{"compound": "YbCu4Cd", "space_group": "F-43m", "method": "LDA", "remark": "doubtful", "density of states within about 0.4 eV of the Fermi level [states/eV per atom]": 0.483}
{"compound": "Ba1 Fe1 La1 O6 Sr1", "space_group": "F-43m", "method": "r2SCAN", "remark": "not the ground state", "net moment [μB per atom]": 0.3}
{"compound": "N1 Nb3", "space_group": "Pnma", "system": "Nb-site Ti (Ti_Nb) (14-fold site), sublattice concentration 1/24", "method": "HSEsol", "density of states within about 0.4 eV of the Fermi level [states/eV per atom]": 0.373}
{"compound": "Ga3Al2AsNP3", "space_group": "C2221", "method": "r2SCAN", "mean electron mass [electron masses]": 0.23}
{"compound": "C1 Sb2 Sc2 Y2", "space_group": "I4/mmm", "system": "(100) surface plane, 8.9-Å-thick slab", "method": "r2SCAN", "density of states within about 0.2 eV of the Fermi level [states/eV per atom]": 0.718}
{"compound": "Cu1 Mg4 Zn1", "system": "film, in (100) orientation,, ≈13 Å thick, Mg → Cd substitution at the outermost Mg sites", "method": "PBEsol", "density of states within about 0.2 eV of the Fermi level [states/eV per atom]": 0.373}
{"compound": "Cu1 Sr2", "space_group": "I4/mcm", "method": "N12", "remark": "doubtful: it includes the strain energy of another functional's geometry", "energy of formation [eV per atom]": 0.1}
{"compound": "ordered Cd0.8Zn0.2S0.2Te0.8", "space_group": "Cm", "method": "r2SCAN", "computed widest gap near the Fermi level [eV]": 0.771, "computed gap between filled and empty levels [eV]": 0.771}
{"compound": "ordered In0.5Al0.5O", "space_group": "R-3m", "system": "Al-site Ge (Ge_Al), sublattice concentration 1/7", "method": "revTPSS", "remark": "doubtful: it includes the strain energy of another functional's geometry", "substitution energy [eV]": 3.8}
{"compound": "Au6 Ba2 Ga1 Zn1", "space_group": "R-3m", "method": "PBEsol", "remark": "without LO-TO splitting", "top optical phonon [cm⁻¹]": 257}
{"compound": "C4 Hf8 N1", "space_group": "R-3m", "method": "PET-MAD-S 1.6 (machine-learned potential)", "volume [Å³ per atom]": 15}
{"compound": "Pd1 Pt3 W2", "space_group": "Pmm2", "system": "(110) surface plane, 9.0-Å-thick slab", "method": "mBEEF", "density of states within about 0.2 eV of the Fermi level [states/eV per atom]": 0.570}
{"compound": "alpha-Gd2S3", "system": "(001) surface plane, 22.6-Å-thick slab", "method": "PBEsol", "surface energy [J/m²]": 1.2}
{"compound": "Mo1 O4 Zn1", "space_group": "C2/c", "system": "two-dimensional crystal, 2L", "method": "r2SCAN+rVV10", "mean distance to the nearest neighbour [Å]": 1.829, "height between the outermost atoms [Å]": 10.61, "mean spacing of the layers [Å]": 6.168}
{"compound": "CuTa2O6", "space_group": "Imm2", "system": "Co substituting for Cu, 1 in 4", "method": "PBE0", "computed gap between filled and empty levels [eV]": 3.441, "net spin moment of the cell [μB]": 6, "largest spin moment on one atom [μB]": 2.651}
{"compound": "Lu3 O12 Sb3 Te1", "space_group": "P1", "method": "r2SCAN+rVV10", "remark": "doubtful: it includes the strain energy of another functional's geometry", "energy of formation [eV per atom]": -2.4}
{"compound": "Hf1 Se6 Sn1 Zr1", "space_group": "R3", "system": "two-dimensional crystal, 2L", "method": "HSE06+D3", "electron affinity [eV]": 5.6}
{"compound": "ordered Ge0.875Si0.125", "space_group": "P2_1/m", "method": "r2SCAN", "lattice constant a [Å]": 9.501, "lattice constant b [Å]": 3.977, "lattice constant c [Å]": 9.504}
{"compound": "Mg6In2N", "space_group": "Fm-3m", "system": "neutral In vacancy, 72-atom cell, from the pure elements", "method": "PBEsol", "defect formation energy [eV]": 0.8}
{"compound": "AgSeO3", "system": "sheet", "method": "PBEsol", "work function [eV]": 5.8}
{"compound": "Zr3TaTe8", "space_group": "R-3m", "system": "neutral Zr vacancy, 24-atom cell, from the pure elements", "method": "PET-OMat-S (machine-learned potential)", "remark": "doubtful: it includes the strain energy of another functional's geometry", "defect formation energy [eV]": 4.3}
{"compound": "TiAu2Sn", "space_group": "P4/mmm", "system": "neutral Ti-on-Au antisite, 32-atom cell, from the pure elements", "method": "AM05", "remark": "doubtful: it includes the strain energy of another functional's geometry", "defect formation energy [eV]": -0.3}
{"compound": "ordered Ta0.25Nb0.75Mo", "space_group": "Pmmm", "method": "OFR2", "density of states within about 0.4 eV of the Fermi level [states/eV per atom]": 0.731}
{"compound": "TiSnPt2Se8", "space_group": "Cm", "method": "r2SCAN+D3(BJ)", "computed band gap [eV]": 0.5}